DFT results

r²SCAN gives TaV2In (R-3m) a formation energy of -0.06 eV per atom.
r2SCAN+rVV10 predicts that Bi2IrO5 (Immm) has a formation energy of -1.05 eV per atom.
r2SCAN+rVV10 gives TiSeF8 (P-1) (no spin) a formation energy of -2.75 eV per atom.
HSE06 predicts that PtS (R-3c) has a formation energy of -0.55 eV per atom. When PtS (cooperite, P42/mmc) is measured, the formation enthalpy is -81.6 kJ/mol.